amorphous InGaZnO4 of low density (5.24 g/cm³), O atom (of those within 4 Å) whose 1s level changes most at an O vacancy (charge 0) / r2SCAN with half a core hole (remark: such values missed their lab check; a learned potential made the glass; some sites aren't minima in HSE06; some sites include a lasting rearrangement of the glass) / ⟨E_onset⟩ of the O K edge (mean of 33 sites, σ_abs = 0.25 Mb, broadening 1 eV, aligned to exp. ZnO peak): 531.72 eV / O K-edge XANES onset energy (minimum across 33 sites, 0.25 Mb cross-section criterion, 1 eV broadening, energy scale aligned with the measured ZnO peak): 530.64 eV / photon energy at which the O K-edge absorption cross-section rises to 0.25 Mb (highest of 33 sites, 1 eV broadening, calibrated on the experimental ZnO peak): 532.61 eV / O K-edge onset std. dev. (1σ, 33 sites): 0.56 eV / mean O K-edge onset energy of the 4 sites coordinated by 1 Ga and 2 Zn (at a cross section of 0.25 Mb, 1 eV broadening, aligned to the experimental ZnO peak): 532.06 eV / mean O K-edge onset energy of the 3 sites coordinated by 1 Ga and 3 Zn (at a cross section of 0.25 Mb, 1 eV broadening, aligned to the experimental ZnO peak): 532.27 eV
amorphous 1:3:2 indium-gallium-zinc oxide, Ga atom (bonded to 4 O; 3.90 Å from the defect) at an O vacancy holding two H (charge +2; as one H on metal and a hydroxyl; the missing O was bonded to 1 Ga and 3 Zn; nearest metals Zn at 1.8 Å, Zn at 1.9 Å, Ga at 2.2 Å, Zn at 2.9 Å and Ga at 3.3 Å) / r2SCAN (remark: such values missed their lab check; a learned potential made the glass) / ⁷¹Ga QCC (C_Q): 12.7 MHz / asymmetry parameter η of the electric field gradient tensor: 0.46
β-Si₃N₄(0001) surface with 6.0 Cl atoms and 6.0 NH groups per nm², etch step (*N)SiCl3 + HCl(g) → *NH + SiCl4(g) (HCl breaking the last Si-N back bond; once the site has reacted with 2 HCl), 1.50 nm² cell / RPBE//r2SCAN+rVV10 (remark: not checked against measurements; includes the strain of a crowded layer) / energy of adsorption before reaction (negative = favourable): 0.06 eV / E(separated products) − E(separated reactants): -1.97 eV / energy of the adsorbed products relative to the separated reactants: -1.76 eV / desorption energy of the gas-phase product: -0.21 eV
In1 P1, Cu-for-In substitution, net spin 1 μB at charge -1 and 0 μB at charge -2 / HISS + one-dimensional multiphonon theory with HSE06 coupling (remark: from an extrapolated curve; other routes probably dominate; such values missed their lab check badly, and real capture can be far faster) / hole trapping cross-section at 300 K, direct multiphonon mechanism, trap charge -2 before capture: 2e-21 cm²
pristine rutile GeO₂(110) after adsorption of 0.9 HF/nm², 1.07 nm² cell / r2SCAN+rVV10 (remark: sensitive to the slab's thickness) / average Bader charge on added H atoms coordinated to 1 O: 0.65 e / ⟨d(H–O)⟩ for added H bonded to 1 O: 0.977 Å
TS of the protolysis IrCl₃(g) + HCOOH(g) → Ir(HCOO)Cl₂(g) + HCl(g), triplet path / ωB97X-D3(BJ) / Ir-Cl distance (breaking bond): 2.47 Å / Mayer bond index of the breaking Ir···Cl bond: 0.43 / H-O distance (breaking bond): 1.80 Å / Mayer bond index of the breaking H···O bond: 0.07 / Ir-O distance (forming bond): 2.04 Å / forming-bond Ir-O Mayer BO: 0.73
OH-terminated α-cristobalite SiO₂(101) with 4.9 single Si-OH groups per nm², band of the Si-O stretch of O bonded to Hf and Si (mixed with the Hf-O stretch of O bonded to Hf and Si; one mode per cell) at the reacting site after the step O-Hf(C5H5)2Cl* + H2O → O-Hf(C5H5)2(OH)* + HCl (earlier: HfCp2Cl2 binds at O-H and loses Cl as HCl), 1.6 nm² cell / r2SCAN+rVV10 (remark: not checked against measurements; the product may have lower forms) / IR intensity per cell with the field normal to the surface: 340 km/mol
Ir(cyclo[CCHCHCHCH])(C₂H₄)₂/Ir(100) / rev-vdW-DF2 (remark: an adsorbate's ring lies on the surface, and has nearly left its metal) / q_Bader(ads): -0.16 e / work function shift on adsorption at 1 adsorbate per 1.86 nm²: -0.97 eV / highest-frequency harmonic mode of the adsorbate: 3112 1/cm